Compound & Case & Functional & Remark & Result \\
\hline
capacitor at V = 0 (film: wurtzite AlN (0001), both electrodes: TiN (111) with N termination) & thickness 8 cation planes, B1-TiN strained in plane to the ferroelectric, atomically sharp interfaces, monodomain & PBEsol in Quantum ESPRESSO on r2SCAN+rVV10 geometries & not checked against measurements; an electrode reconstructed; sensitive to the k-mesh & out-of-plane electric field in the film (negative if it opposes the polarization) 2.1 MV/cm \\
capacitor at V = 0 (film: wurtzite Al$_{0.67}$Sc$_{0.33}$N (0001), both electrodes: TiN (111) with Ti termination) & 8 cation planes thick, ordered alloy with zigzag chains of the rarer cation, rock-salt TiN strained to fit the film, abrupt single-domain model, with 1 N added for each outermost cation at its top interface, polarized toward the top interface & PBEsol on r2SCAN+rVV10 geometries & not checked against measurements; the electrode is strained by up to 5.6% & out-of-plane electric field in the film (negative if it opposes the polarization) 7.2 MV/cm \\
a shorted capacitor of wurtzite Al0.67Sc0.33N (0001) between Ru(0001) electrodes & 6 cation planes thick, ordered alloy with zigzag chains of the rarer cation, hcp Ru strained to fit the film, abrupt single-domain model & TASK on r2SCAN+rVV10 geometries & not checked against measurements; the film is so thin that its interfaces distort its middle & out-of-plane electric field in the film (negative if it opposes the polarization) 4.1 MV/cm \\
(111)-oriented polar orthorhombic Hf$_{0.5}$Zr$_{0.5}$O$_{2}$ (space group Pca2_1) between short-circuited (0001)-oriented ruthenium electrodes & film thickness 6 cation planes, ordered cation arrangement, misfit strain taken up by hcp Ru, sharp interfaces, no domain walls, P measured from cubic fluorite & PBEsol on r2SCAN+rVV10 geometries & not checked against measurements & out-of-plane electric field in the film (negative if it opposes the polarization) 1.3 MV/cm \\
(001)-oriented polar orthorhombic Hf$_{0.5}$Zr$_{0.5}$O$_{2}$ (space group Pca2_1) between short-circuited (111)-oriented copper electrodes & 8 cation layers thick, ordered alloy, fcc Cu strained to match the film, abrupt interfaces, single domain, polarization relative to cubic fluorite & RPBE on r2SCAN+rVV10 geometries & not checked against measurements & out-of-plane electric field in the film (negative if it opposes the polarization) 2.5 MV/cm \\
tetragonal PbZr$_{0.5}$Ti$_{0.5}$O$_{3}$(001) film (space group P4mm) between two short-circuited MoO$_{2}$-terminated SrMoO$_{3}$(001) electrodes & 17 cation planes thick, ending in PbO, ordered alloy, cubic perovskite SrMoO3 strained to fit the film, abrupt single-domain model & RPBE on r2SCAN+rVV10 geometries & not checked against measurements; sensitive to spin; carriers spilled into the film in r2SCAN+rVV10, so barriers and fields reflect a pinned band edge, not the interface & out-of-plane electric field in the film (negative if it opposes the polarization) -3.2 MV/cm \\
short-circuited TaN(111)/Pca2_1-HfO$_{2}$(001)/TaN(111) heterostructure with each electrode terminated by its Ta plane & 8-cation-layer film, NaCl-type TaN coherently strained to it, single domain, atomically abrupt interfaces, cubic fluorite as the polarization reference & LDA on r2SCAN+rVV10 geometries & not checked against measurements; an electrode reconstructed & out-of-plane electric field in the film (negative if it opposes the polarization) 3.4 MV/cm \\
wurtzite AlN(0001) thin-film capacitor with its top and bottom Cu(111) electrodes shorted together & 8 cation planes in the film, lattice mismatch taken up by straining the fcc copper, sharp-interface monodomain model & PBEsol on r2SCAN+rVV10 geometries & not checked against measurements & out-of-plane electric field in the film (negative if it opposes the polarization) -2.1 MV/cm \\
(001)-oriented polar orthorhombic Hf$_{0.5}$Zr$_{0.5}$O$_{2}$ (space group Pca2_1) between short-circuited (110)-oriented molybdenum electrodes & 8 cation planes thick, ordered alloy, bcc Mo strained to fit the film, abrupt single-domain model, polarization counted from cubic fluorite, with 1/2 O removed for each outermost cation at its top interface, polarized away from the top interface & LDA on r2SCAN+rVV10 geometries & not checked against measurements & out-of-plane electric field in the film (negative if it opposes the polarization) -0.3 MV/cm \\
Ru(0001)/m-ZrO$_{2}$(001) (P21/c)/Ru(0001) capacitor under short-circuit boundary conditions & 8 cation planes thick, clamped to the polar phase's lattice, twofold axis a along the polar phase's long axis, hcp Ru strained to fit the film, abrupt single-domain model & PBEsol on r2SCAN+rVV10 geometries & not checked against measurements; the electrode is strained by up to 5.5% & out-of-plane electric field in the film (magnitude) 0.0 MV/cm \\
capacitor at V = 0 (film: wurtzite AlN (0001), both electrodes: NiSi$_{2}$ (001) with Ni termination) & single-domain ferroelectric 8 cation planes thick, misfit taken up by straining fluorite-type NiSi$_{2}$, abrupt interfaces & LDA on r2SCAN+rVV10 geometries & not checked against measurements; an electrode reconstructed & out-of-plane electric field in the film (negative if it opposes the polarization) -4.0 MV/cm \\
wurtzite Al$_{0.67}$Sc$_{0.33}$N(0001) thin-film capacitor with its top and bottom Pt(111) electrodes shorted together & 8 cation planes thick, ordered alloy with zigzag chains of the rarer cation, fcc Pt strained to fit the film, single domain, with 1 N added for each outermost cation at its top interface, polarized toward the top interface & RPBE on r2SCAN+rVV10 geometries & not checked against measurements & out-of-plane electric field in the film (negative if it opposes the polarization) -0.2 MV/cm \\